Calculations on a neutral Ru-on-Mo antisite defect (site 2 of 2) in trigonal NbMo₂RuN₄ (No. 156) (32-atom cell, from the pure elements) with optB88-vdW (remark: doubtful: it includes the strain energy of another functional's geometry) yield a formation energy E_f of 1.9 eV.

Calculations on tetragonal ordered Cd₀.₅Zn₀.₅S (110) (No. 122) (7.9 Å film) with Stillinger-Weber (force field) yield a surface energy γ of 1.0 J/m^2.